Computed values

Ta self-diffusion along the Σ5 (210)[001] symmetric tilt grain boundary in bcc Ta by RPBE (remark: the same calculation in r2SCAN missed its lab check) -> formation energy of the Ta vacancy 0.83 eV, formation energy of the Ta self-interstitial 0.95 eV